Simulation summary

crystal & system & functional & remark & result \\
\hline
a regular Si-Si bond near the interface of SiO2 on Si(001) (model 3) & 1.6 Å into the Si from interface 1, total charge 0, reaction: Si-Si + H2 → Si-H + H-Si & RPBE + transition-state theory with a kT/h prefactor & one path at one site in one model; the reactants have a lower arrangement; not checked against measurements & log10 of the ZPE-corrected forward rate constant in s⁻¹ at 125 °C -5.0; log10 of the ZPE-corrected forward rate constant in s⁻¹ at 400 °C 2.5 \\
a Si dangling bond (backed by one Ge, one O and one Si) near the interface of HfO2/SiO2 on Si0.75Ge0.25(001) strained to Si & 0.6 Å into the Si0.75Ge0.25 from interface 1, the upper (001) face of Si0.75Ge0.25 against SiO2, total charge 0, reaction: Si-F + H2O → Si-OH + HF & r2SCAN+rVV10 + transition-state theory with a kT/h prefactor & one path at one site in one model; more than one step, with one saddle converged; not checked against measurements & log10 of the ZPE-corrected forward rate constant in s⁻¹ at 125 °C -27.4; log10 of the ZPE-corrected forward rate constant in s⁻¹ at 400 °C -10.7; log10 kr (s⁻¹, ZPE-corrected, T = 125 °C) -4.0; log10 kr (s⁻¹, ZPE-corrected, T = 400 °C) 3.1 \\
a Si dangling bond (backed by three Si) near the interface of SiO2 on Si0.75Ge0.25(001) strained to Si & 0.8 Å into the Si0.75Ge0.25 from interface 2, total charge 0, reaction: Si-H → H in one of that atom's back bonds & HSE06 + transition-state theory with a kT/h prefactor & one path at one site in one model; this method missed its lab check & log10 of the ZPE-corrected forward rate constant in s⁻¹ at 125 °C -8.4; log10 of the ZPE-corrected forward rate constant in s⁻¹ at 400 °C 0.5; log10 kr (s⁻¹, ZPE-corrected, T = 125 °C) 9.4; log10 kr (s⁻¹, ZPE-corrected, T = 400 °C) 11.1 \\
Si dangling bond bonded to three C atoms near the interface between nitrided SiO₂ and the polar faces of 4H-SiC & 0.7 Å into the 4H-SiC from interface 1, the Si face, (0001), of 4H-SiC against nitrided SiO2, total charge 0, reaction: Si• + HF → Si-F + H & r2SCAN+rVV10 + transition-state theory with a kT/h prefactor & one path at one site in one model; the reactants have a lower arrangement; not checked against measurements & log10 of the ZPE-corrected forward rate constant in s⁻¹ at 125 °C 3.3; log10 of the ZPE-corrected forward rate constant in s⁻¹ at 400 °C 7.5 \\
regular Si–O bond near the a-SiO₂/a-InGaZnO₄ interface (model 2) & 2.1 Å into the amorphous SiO2 from interface 1, total charge 0, reaction: Si-O + H2O → Si-OH + H-O & HSE06 + transition-state theory with a kT/h prefactor & one path at one site in one model; may include a change elsewhere in the stack; not checked against measurements & log10 of the ZPE-corrected forward rate constant in s⁻¹ at 125 °C -7.1; log10 of the ZPE-corrected forward rate constant in s⁻¹ at 400 °C 1.3; log10 kr (s⁻¹, ZPE-corrected, T = 125 °C) -0.2; log10 kr (s⁻¹, ZPE-corrected, T = 400 °C) 5.4 \\
regular Si-N bond near the interface of Si2N2O on Si(001) & 2.2 Å into the amorphous Si2N2O from interface 1, total charge 0, reaction: Si-N + HF → Si-F + H-N & RPBE + transition-state theory with a kT/h prefactor & one path at one site in one model; the bonds that change differ from those named; may include a change elsewhere in the stack; more than one step, with one saddle converged; not checked against measurements & log10 of the ZPE-corrected forward rate constant in s⁻¹ at 125 °C 5.5; log10 of the ZPE-corrected forward rate constant in s⁻¹ at 400 °C 8.8; log10 kr (s⁻¹, ZPE-corrected, T = 125 °C) -13.8; log10 kr (s⁻¹, ZPE-corrected, T = 400 °C) -2.6 \\
Si_2O≡Si dangling bond near the interface in Si(001)/SiO₂/HfO₂ & 0.6 Å into the Si from interface 1, the upper (001) face of Si against SiO2, total charge 0, reaction: Si-H + HF → Si-F + H2 & HSE06 + transition-state theory with a kT/h prefactor & one path at one site in one model; not checked against measurements & log10 of the ZPE-corrected forward rate constant in s⁻¹ at 125 °C 4.0; log10 of the ZPE-corrected forward rate constant in s⁻¹ at 400 °C 7.8; log10 kr (s⁻¹, ZPE-corrected, T = 125 °C) -21.4; log10 kr (s⁻¹, ZPE-corrected, T = 400 °C) -7.1 \\
near-interface V_N, Si₃N₄ on the polar faces of GaN & 3.4 Å into the amorphous Si3N4 from interface 1, the Ga face, (0001), of GaN against Si3N4, total charge +1, reaction: the N vacancy + H2 → 2 H on its cations & HISS + transition-state theory with a kT/h prefactor & one path at one site in one model; not checked against measurements & log10 of the ZPE-corrected forward rate constant in s⁻¹ at 125 °C 3.3; log10 of the ZPE-corrected forward rate constant in s⁻¹ at 400 °C 7.5; log10 kr (s⁻¹, ZPE-corrected, T = 125 °C) -9.7; log10 kr (s⁻¹, ZPE-corrected, T = 400 °C) -0.2 \\
germanium dangling bond back-bonded to three germanium atoms near the interface of GeO₂ with Ge(001) & 0.9 Å into the Ge from interface 1, total charge 0, reaction: Ge-H + HF → Ge-F + H2 & HISS + transition-state theory with a kT/h prefactor & one path at one site in one model; may include a change elsewhere in the stack; not checked against measurements & log10 of the ZPE-corrected forward rate constant in s⁻¹ at 125 °C -9.2; log10 of the ZPE-corrected forward rate constant in s⁻¹ at 400 °C 0.0; log10 kr (s⁻¹, ZPE-corrected, T = 125 °C) -7.3; log10 kr (s⁻¹, ZPE-corrected, T = 400 °C) 1.2 \\
a Si dangling bond (backed by three Si) near the interface of HfO2 on Si(001) & 0.6 Å into the Si from interface 1, the upper (001) face of Si against HfO2, total charge +1, reaction: Si-H + H in a bond of the channel → bare Si + H2 & HSE06 + transition-state theory with a kT/h prefactor & one path at one site in one model; this method missed its lab check & log10 of the ZPE-corrected forward rate constant in s⁻¹ at 125 °C -17.0; log10 of the ZPE-corrected forward rate constant in s⁻¹ at 400 °C -4.5; log10 kr (s⁻¹, ZPE-corrected, T = 125 °C) -9.2; log10 kr (s⁻¹, ZPE-corrected, T = 400 °C) 0.1 \\
O-vacancy defect near the interface of an amorphous HfO₂ film on amorphous InGa₃Zn₂O₈ & 1.4 Å into the amorphous InGa3Zn2O8 from interface 1, total charge +1, reaction: H in the O vacancy → the vacancy + H on a nearby anion & HISS + transition-state theory with a kT/h prefactor & one path at one site in one model; not checked against measurements & log10 of the ZPE-corrected forward rate constant in s⁻¹ at 125 °C 1.1; log10 of the ZPE-corrected forward rate constant in s⁻¹ at 400 °C 6.2; log10 kr (s⁻¹, ZPE-corrected, T = 125 °C) -3.4; log10 kr (s⁻¹, ZPE-corrected, T = 400 °C) 3.5 \\
O vacancy near the o-Hf₀.₅Zr₀.₅O₂(100)/a-SiO₂ interface & 0.3 Å into the orthorhombic Hf0.5Zr0.5O2 from interface 1, total charge +1, reaction: H in the O vacancy → the vacancy + H on a nearby anion & HSE06 + transition-state theory with a kT/h prefactor & one path at one site in one model; not checked against measurements & log10 of the ZPE-corrected forward rate constant in s⁻¹ at 125 °C -2.2; log10 of the ZPE-corrected forward rate constant in s⁻¹ at 400 °C 4.2; log10 kr (s⁻¹, ZPE-corrected, T = 125 °C) 4.8; log10 kr (s⁻¹, ZPE-corrected, T = 400 °C) 8.4 \\
Si dangling bond with one back bond each to Ge, O and Si near the SiO₂/Si₀.₅Ge₀.₅(001) interface (Si₀.₅Ge₀.₅ strained to Si) & 0.7 Å into the Si0.5Ge0.5 from interface 2, total charge 0, reaction: Si• + H2 → Si-H + H & r2SCAN + transition-state theory with a kT/h prefactor & one path at one site in one model; the released atom ends up bonded, not free; the same calculation in HSE06 missed its lab check & log10 of the ZPE-corrected forward rate constant in s⁻¹ at 125 °C 9.4; log10 of the ZPE-corrected forward rate constant in s⁻¹ at 400 °C 11.1 \\
O-vacancy defect near the interface of an amorphous HfO₂ film on amorphous InGaZn₄O₇ & 6.6 Å into the amorphous InGaZn4O7 from interface 2, total charge +2, reaction: H in the O vacancy + H on a nearby anion → the vacancy + H2 & HSE06 + transition-state theory with a kT/h prefactor & one path at one site in one model; not checked against measurements & log10 of the ZPE-corrected forward rate constant in s⁻¹ at 125 °C -8.0; log10 of the ZPE-corrected forward rate constant in s⁻¹ at 400 °C 0.7; log10 kr (s⁻¹, ZPE-corrected, T = 125 °C) 1.6; log10 kr (s⁻¹, ZPE-corrected, T = 400 °C) 6.4 \\
host O atom near the interface of a-Al₂O₃ on a-InGa₃Zn₂O₈ & 5.1 Å into the amorphous Al2O3 from interface 2, total charge +1, reaction: O-H → H on another O, sought towards the channel's middle & r2SCAN + transition-state theory with a kT/h prefactor & one path at one site in one model; not checked against measurements & log10 of the ZPE-corrected forward rate constant in s⁻¹ at 125 °C 8.4; log10 of the ZPE-corrected forward rate constant in s⁻¹ at 400 °C 10.5; log10 kr (s⁻¹, ZPE-corrected, T = 125 °C) -8.3; log10 kr (s⁻¹, ZPE-corrected, T = 400 °C) 0.6 \\
an O vacancy near the interface of amorphous HfO2 on amorphous In3GaZn2O8 & 2.9 Å into the amorphous In3GaZn2O8 from interface 1, total charge +1, reaction: H in the O vacancy → the vacancy + H on a nearby anion & r2SCAN + transition-state theory with a kT/h prefactor & one path at one site in one model; not checked against measurements & log10 of the ZPE-corrected forward rate constant in s⁻¹ at 125 °C -1.4; log10 of the ZPE-corrected forward rate constant in s⁻¹ at 400 °C 4.7 \\
an O vacancy near the interface of amorphous Al2O3 on amorphous In3GaZn2O8 & 0.6 Å into the amorphous In3GaZn2O8 from interface 2, total charge 0, reaction: the O vacancy + H2 → 2 H on its cations & HSE06 + transition-state theory with a kT/h prefactor & one path at one site in one model; an end point may not be fully relaxed; not checked against measurements & log10 of the ZPE-corrected forward rate constant in s⁻¹ at 125 °C 6.0; log10 of the ZPE-corrected forward rate constant in s⁻¹ at 400 °C 9.0 \\